Computed values

When Fe (bcc, Im-3m) is measured, the mean surface energy is 2.1 J/m².
Task: estimate the MEAM (force field) result for the (001) surface of bcc Fe (12.6 Å thick film).
Answer: γ$_{surf}$ 2.51 J/m^2

Q: What does SevenNet-l3i5 (machine-learned potential) give for the (11-20) surface of B$_{2}$AlAsSb$_{2}$ in #156 (3.8 Å thick film)?
A: The γ$_{surf}$ is 0.68 J/m^2.

Task: estimate the rigid-ion Morse (force field) result for the (100) surface of Mg3Zn2O5 in C2/m (8.7 Å film).
Answer: γ$_{surf}$ 2.78 J/m^2

Q: What does PBE give for the (110) surface of WGe$_{2}$ in #139 (14.0 Å thick film)?
A: The γ$_{surf}$ is 1.63 J/m^2.